Q: What does HSE06 give for the point defect V_O in HfSiO4 (hafnium orthosilicate) in I4_1/amd (global-minimum configuration found for each charge state) (remark: the spin is unsure; not checked against measurements)?
A: The minimum eigenvalue of the elastic dipole tensor P(q = -2), electron chemical potential at the VBM (positive for a defect that expands the host) is -0.6 eV, the intermediate principal double-force moment of the defect (elastic dipole, positive = expansive), charge -2, Fermi level at the top of the valence band is 1.3 eV and the P1 in the -2 charge state for EF = Ev (elastic dipole principal values ordered P1 ≥ P2 ≥ P3, positive for dilatation of the crystal) is 8.3 eV.

Task: estimate the r²SCAN result for the point defect Hg_Ga in InGaZnO4 (indium gallium zinc oxide) in P2/m (chemically ordered cations, lowest-energy relaxed structure in each charge state) (remark: the supercell may bias an open shell's anisotropy; not checked against measurements).
Answer: lowest principal elastic dipole moment at charge 0 (positive sign: defect expands the lattice) 11.1 eV, median of the three elastic dipole tensor eigenvalues for the defect with charge 0 (positive when the crystal tends to expand) 13.2 eV and elastic dipole tensor, max. principal value (q = 0, > 0 for expansion) 14.5 eV

Q: What does HSEsol give for the point defect Na_Ga in β-gallia (global-minimum configuration found for each charge state) (remark: not checked against measurements)?
A: The lowest principal elastic dipole moment at charge 0 (positive sign: defect expands the lattice) is 3.4 eV, the median of the three elastic dipole tensor eigenvalues for the defect with charge 0 (positive when the crystal tends to expand) is 12.0 eV and the elastic dipole tensor, max. principal value (q = 0, > 0 for expansion) is 15.8 eV.

Q: What does DD-r²SCAN give for the (Al_Zr–V_O) defect complex in monoclinic zirconium oxide in P2_1/c (global-minimum configuration found for each charge state) (remark: not checked against measurements)?
A: The minimum eigenvalue of the elastic dipole tensor P(q = +1), electron chemical potential at the VBM (positive for a defect that expands the host) is -13.7 eV, the intermediate principal double-force moment of the defect (elastic dipole, positive = expansive), charge +1, Fermi level at the top of the valence band is -6.2 eV and the P1 in the +1 charge state for EF = Ev (elastic dipole principal values ordered P1 ≥ P2 ≥ P3, positive for dilatation of the crystal) is 1.0 eV.

Q: What does HSE06 give for the point defect Y_Si in 4H-carborundum in P6_3mc (global-minimum configuration found for each charge state) (remark: the spin is unsure; not checked against measurements)?
A: The minimum eigenvalue of the elastic dipole tensor P(q = +1), electron chemical potential at the VBM (positive for a defect that expands the host) is 13.0 eV, the intermediate principal double-force moment of the defect (elastic dipole, positive = expansive), charge +1, Fermi level at the top of the valence band is 22.3 eV and the P1 in the +1 charge state for EF = Ev (elastic dipole principal values ordered P1 ≥ P2 ≥ P3, positive for dilatation of the crystal) is 23.1 eV.

Task: estimate the GGA-PBEsol result for the (Ca_Ga–V_Ga) defect complex in GaN (gallium(III) nitride) (in the lowest-lying minimum on its diffusion path) (remark: the pair may not be bound; a rival form or path lies close; not checked against measurements).
Answer: minimum eigenvalue of the elastic dipole tensor P(q = -4), electron chemical potential at the VBM (positive for a defect that expands the host) 15.3 eV, intermediate principal double-force moment of the defect (elastic dipole, positive = expansive), charge -4, Fermi level at the top of the valence band 16.4 eV and P1 in the -4 charge state for EF = Ev (elastic dipole principal values ordered P1 ≥ P2 ≥ P3, positive for dilatation of the crystal) 23.4 eV

Task: estimate the HSE06 result for the point defect Rh_Si in β-trisilicon tetranitride in P6_3/m (global-minimum configuration found for each charge state) (remark: not checked against measurements).
Answer: minimum eigenvalue of the elastic dipole tensor P(q = +1), electron chemical potential at the VBM (positive for a defect that expands the host) 4.0 eV, intermediate principal double-force moment of the defect (elastic dipole, positive = expansive), charge +1, Fermi level at the top of the valence band 10.8 eV and P1 in the +1 charge state for EF = Ev (elastic dipole principal values ordered P1 ≥ P2 ≥ P3, positive for dilatation of the crystal) 11.3 eV

Q: What does DD-r²SCAN give for the (Si_Al–V_O) defect complex in sapphire (aluminium oxide) (global-minimum configuration found for each charge state) (remark: not checked against measurements)?
A: The minimum eigenvalue of the elastic dipole tensor P(q = +1), electron chemical potential at the VBM (positive for a defect that expands the host) is -10.4 eV, the intermediate principal double-force moment of the defect (elastic dipole, positive = expansive), charge +1, Fermi level at the top of the valence band is -6.7 eV and the P1 in the +1 charge state for EF = Ev (elastic dipole principal values ordered P1 ≥ P2 ≥ P3, positive for dilatation of the crystal) is 0.8 eV.

Task: estimate the HSE06 result for the point defect Ir_Al in AlN (aluminium nitride) (global-minimum configuration found for each charge state) (remark: not checked against measurements).
Answer: minimum eigenvalue of the elastic dipole tensor P(q = +2), electron chemical potential at the VBM (positive for a defect that expands the host) 1.5 eV, intermediate principal double-force moment of the defect (elastic dipole, positive = expansive), charge +2, Fermi level at the top of the valence band 1.5 eV and P1 in the +2 charge state for EF = Ev (elastic dipole principal values ordered P1 ≥ P2 ≥ P3, positive for dilatation of the crystal) 12.7 eV

Q: What does RPBE give for the (Al_Ti–V_Ti) defect complex in C54 titanium disilicide (in the lowest-lying minimum on its diffusion path) (remark: a rival form or path lies close; not checked against measurements)?
A: The lowest principal value of the force dipole tensor (positive when it dilates the crystal) is -5.9 eV, the intermediate principal elastic dipole component (sign convention: positive = expansive) is -0.7 eV and the P1 (elastic dipole principal values ordered P1 ≥ P2 ≥ P3, positive for dilatation of the crystal) is 1.8 eV.

Task: estimate the r²SCAN result for the point defect As_i in MgO (magnesia) (in the lowest-lying minimum on its diffusion path) (remark: not checked against measurements).
Answer: minimum eigenvalue of the elastic dipole tensor P(q = +3), electron chemical potential at the VBM (positive for a defect that expands the host) 31.9 eV, intermediate principal double-force moment of the defect (elastic dipole, positive = expansive), charge +3, Fermi level at the top of the valence band 31.9 eV and P1 in the +3 charge state for EF = Ev (elastic dipole principal values ordered P1 ≥ P2 ≥ P3, positive for dilatation of the crystal) 41.8 eV

Q: What does DD-r²SCAN give for a vacancy of O next to a vacancy of O in HfO2 in Pca21 (in its lowest form at each charge) (remark: the supercell may bias an open shell's anisotropy; not checked against measurements)?
A: The minimum eigenvalue of the elastic dipole tensor P(q = +1), electron chemical potential at the VBM (positive for a defect that expands the host) is -5.2 eV, the intermediate principal double-force moment of the defect (elastic dipole, positive = expansive), charge +1, Fermi level at the top of the valence band is -3.6 eV and the P1 in the +1 charge state for EF = Ev (elastic dipole principal values ordered P1 ≥ P2 ≥ P3, positive for dilatation of the crystal) is -2.6 eV.